| formula | space group | case | theory | remark | energy of substitution [eV] |
|---|---|---|---|---|---|
| Pd$_6$Al$_5$ | C2/m | substitutional Cd on the Pd site (13-fold site), 1 in every 18 substituted | r²SCAN-L | doubtful: it includes the strain energy of another functional's geometry | 1.01 |
| BeHg$_5$Te$_6$ | Cm | substitutional Ag on the Hg site (site 1 of 3), 1 in every 15 substituted | r²SCAN | - | 0.49 |
| A15 V$_3$Ge | Pm$\bar{3}$n | substitutional Ca on the vanadium site, 1 in every 24 substituted | GGA-PBEsol | - | 3.16 |
| MgPtIn4 | I4/mcm | Al substituting for Pt, 1 in 4 | r²SCAN+rVV10 | - | 2.13 |